Simulation summary

At the GGA-PBE level, ordered Na₀.₅Li₀.₅FeBi (P4mm, #99) shows a theoretical band gap of 0.00 eV.